Calculated properties

Within HISS, orthorhombic Sc2Zn3Si (#69) is found to have a density of states within about 0.4 eV of the Fermi level of 0.414 states/eV per atom. triclinic Tl2AuI3Br2 (#2) was studied in r²SCAN, where its formation energy equals -0.63 eV per atom.